Computed values

Formula & Space group & Case & Theory & Remark & Result \\
\hline
NaPrRuH$_6$ & F$\bar{4}$3m, No. 216 & - & HSE06 & - & highest spin moment of any atom 1.904 Bohr magnetons \\
C6H2F4 & P21/c & - & LDA & - & average electron effective mass 2.14 m_0 \\
GeFBr & C2/m, No. 12 & - & r2SCAN+rVV10 & - & computed min. direct gap 3.129 eV \\
Pb$_3$Be$_2$S$_5$ & I4/mmm, No. 139 & - & PBEsol & - & formation energy -0.39 eV per atom \\
Tm$_2$PdPtAs$_2$ & P$\bar{4}$m2, No. 115 & - & PBEsol & - & density ρ 10.49 g/cm3; mean nearest-neighbor separation 2.718 Å; a-axis length 4.455 Å; cell length c 6.298 Å; average distance from the As site to its 4 nearest neighbors 2.728 Å \\
MgMo$_5$Se$_8$ & F$\bar{4}$3m, No. 216 & - & r²SCAN & - & ν (Hill average) 0.365; polycrystalline longitudinal sound velocity 4.900 km s⁻¹; polycrystalline transverse sound velocity 2.260 km s⁻¹; Θ$_D$ (elastic) 272.3 K \\
Ta$_2$SiGe & Pmmm, No. 47 & - & PET-OMAD-S (machine-learned potential) & - & G$_{VRH}$ 61.27 GPa; Young's modulus (Voigt–Reuss–Hill average) 164.7 GPa; ν (Hill average) 0.344; polycrystalline longitudinal sound velocity 4.622 km s⁻¹; polycrystalline transverse sound velocity 2.256 km s⁻¹; Θ$_D$ (elastic) 299.7 K \\
CaCoCuSi$_2$ & I$\bar{4}$m2, No. 119 & - & HSE06 & doubtful: a missing or small moment may come from starting with too little spin, or none & density of states within about 0.2 eV of the Fermi energy 0.374 states/eV per atom; G$_{VRH}$ 60.66 GPa; Young's modulus (Voigt–Reuss–Hill average) 154.2 GPa; elastic stiffness constant C$_{11}$ 203.8 GPa; elastic stiffness constant C$_{12}$ 56.12 GPa; elastic stiffness constant C$_{13}$ 76.09 GPa \\
InAlPAs & Pmm2, No. 25 & - & r²SCAN & - & formation energy -0.51 eV per atom \\
Mn$_2$C & I4/mcm, No. 140 & - & r²SCAN & doubtful & average volume per atom 9.5 A^3/atom \\
CH$_7$Ga$_3$O & P$\bar{1}$, No. 2 & -1.2% biaxial strain in the (010) plane & rVV10 & - & a-axis length 6.387 Å; b-axis length 6.951 Å; cell length c 8.482 Å; density ρ 2.346 g/cm3; mean nearest-neighbor separation 1.505 Å; shortest bond length from Ga to its first coordination sphere 1.552 Å \\
InSbF$_6$ & R$\bar{3}$, No. 148 & - & r²SCAN & doubtful: two programs disagree under PBEsol & average electron effective mass 0.86 m_0 \\